Simulation summary

In2GaS3 (P-3m1); PBE (remark: doubtful); mean density of states in a window of roughly ±0.2 eV centred on E<sub>F</sub>: 0.364 states/eV per atom
Na3Au2 (P4/mmm), at 2 GPa; LDA; mean density of states in a window of roughly ±0.2 eV centred on E<sub>F</sub>: 0.227 states/eV per atom
zinc-blende Sn<sub>0.5</sub>Ge<sub>0.5</sub>; PBE (remark: doubtful); mean density of states in a window of roughly ±0.2 eV centred on E<sub>F</sub>: 0.059 states/eV per atom
ordered Ta<sub>0.5</sub>Nb<sub>0.5</sub>N (P-6m2, no. 187), +2% biaxial (0001) strain at constant perpendicular cell length; LAK; mean density of states in a window of roughly ±0.2 eV centred on E<sub>F</sub>: 0.173 states/eV per atom; average electron speed at the Fermi level: 4.260 10⁵ m/s